Computed values

At the DFT (r2SCAN) level, mercury tin zinc telluride (HgSn2ZnTe4) [C2/m, No. 12] (remark: without LO-TO splitting) shows a top optical phonon of 132 cm⁻¹.

At the DFT (PBEsol) level, magnesium tantalum oxide (MgTa2O6) [C2/m, No. 12] (remark: without LO-TO splitting) shows a top optical phonon of 853 cm⁻¹.

At the DFT (r2SCAN) level, TiPt6Pd intermetallic [P4/mmm, No. 123] ((001) biaxial strain, ε = -1%) (remark: without LO-TO splitting) shows a top optical phonon of 205 cm⁻¹.

According to r2SCAN+D3(BJ), SiSSe [Ima2, No. 46] (remark: without LO-TO splitting) has a top optical phonon of 589 cm⁻¹.

At the SevenNet-l3i5 (machine-learned potential) level, barium platinum silicide (BaPtSi3) [I4mm, No. 107] (remark: without LO-TO splitting) shows a top optical phonon of 313 cm⁻¹.

According to rVV10, hafnium molybdenum selenide (HfMo4Se10) [P-3m1, No. 164] (using the HfSn4Se10 cell parameters) (remark: without LO-TO splitting) has a top optical phonon of 197 cm⁻¹.

According to DFT (r2SCAN), Hg5SeTe4 [R3m, No. 160] (remark: without LO-TO splitting) has a top optical phonon of 158 cm⁻¹.

At the DFT (r2SCAN) level, Pt3CuAl2 intermetallic [P3m1, No. 156] ((0001) plane strained biaxially by +3.6%, remaining dimensions unchanged) (remark: without LO-TO splitting) shows a top optical phonon of 359 cm⁻¹.